Calculations on triclinic Ba$_2$YLuO$_5$ [P1] with MACE-MPA-0 (machine-learned potential) yield a bulk modulus of 89 GPa.
Calculations on monoclinic HfNb$_2$TiC$_4$ [P2/m] with PET-OMat-S (machine-learned potential) yield a bulk modulus of 261 GPa.
With PET-OMat-S (machine-learned potential), we obtain for half-Heusler HfRhAs [F-43m] a bulk modulus of 141 GPa.
Calculations on tetragonal MgFeGa [I4mm] with HSE06 hybrid DFT (remark: not the ground state; doubtful) yield a bulk modulus of 57 GPa.
With DFT-LDA, we obtain for Cd2HgZnS4 [P-4m2] a bulk modulus of 72 GPa.
With MACE-MPA-0 (machine-learned potential), we obtain for SrCr2C2 [I4/mmm] a bulk modulus of 103 GPa.
Calculations on trigonal Hf$_3$C$_2$N [P-3m1] with HSE06 hybrid DFT yield a bulk modulus of 258 GPa.
With SevenNet-l3i5 (machine-learned potential), we obtain for hexagonal Ti$_3$Ir$_2$In$_3$ [P-62m] a bulk modulus of 113 GPa.
With DFT (PBEsol), we obtain for HfFe4Pd [F-43m] a bulk modulus of 196 GPa.
With PET-OMAD-S (machine-learned potential), we obtain for tetragonal RuPt [P4/nmm] a bulk modulus of 287 GPa.
Calculations on rhombohedral GeBiTe$_3$ [R-3] with PBEsol+D3(BJ) yield a bulk modulus of 39 GPa.
With DFT (PBEsol), we obtain for tetragonal Pt$_4$NbV$_3$ [I4/mmm] a bulk modulus of 266 GPa.